Calculated properties

free-standing (-111) slab of monoclinic (P21/c) ZrO2 with 6 cation layers, with 2 H2O taken up on each face, doped with 1 La for Zr and 1 interstitial H per 44 Å² cell, dopants in the outermost cation layer by LDA on r2SCAN+rVV10 geometries (remark: the same calculation in r2SCAN+rVV10 missed its lab check) → E_seg vs. slab center (negative favors segregation) -1.393 eV per La